We ran r²SCAN on Na5Cr2Nb3O10 (P-6m2) and found that its formation energy per atom is -2.35 eV atom⁻¹.
When RbGa3S5 (rubidium gallium sulfide) (I2_12_12_1) is calculated with r²SCAN, the density is 3.57 g/cm³ and the crystal binding energy relative to isolated atoms is 3.68 eV atom⁻¹.
When AlLiSeBr2 (Cc) is calculated with r²SCAN, the volume per atom is 27.4 Å³/atom.
When Cu3TiO4 (Pnnm) is calculated with r²SCAN, the magnetic moment per atom is 0.00 μ_B/atom.
We ran r²SCAN linear response on MnV4O5 (C2/m) (transition: Néel) and found that its paramagnetic Curie temperature θ_p from linear-response theory is -1256 K, its energy width of the spin-wave dispersion from a linear-response (LR) calculation is 243 meV and its spin-wave speed c from linear-response exchange parameters is 42.7 km s⁻¹.
We ran vdW-DF-cx on Bi2CuBr3 (bismuth copper bromide) (C2/m) and found that its volume per atom is 30.3 Å³/atom.
When the Pd-Hg-Pb compound PdHg2Pb2 (P4/mnc) is calculated with r²SCAN, the density is 12.15 g/cm³, the formation energy with respect to competing phases is 98 meV atom⁻¹, the crystal binding energy relative to isolated atoms is 2.18 eV atom⁻¹ and the density of states at the Fermi energy is 0.36 per eV per atom.
We ran r²SCAN on BaZnAsH (P4/nmm) and found that its magnetic moment per atom is 0.00 μ_B/atom.
When Zr2Pt2BeSi (zirconium platinum beryllium silicide) (Pmn2_1) (spin polarisation off) is calculated with r²SCAN, the volume per atom is 15.8 Å³/atom.
When CuMnF4 (copper manganese fluoride) (P1) is calculated with r²SCAN+U, the theoretical minimum direct band gap is 0.70 eV.
We ran r²SCAN on CaLuRu2B4 (P21/m) and found that its theoretical VBM–CBM gap is 0.00 eV.
When LiMgP (lithium magnesium phosphide) (P6_3mc) is calculated with LAK, the volume per atom is 18.2 Å³/atom.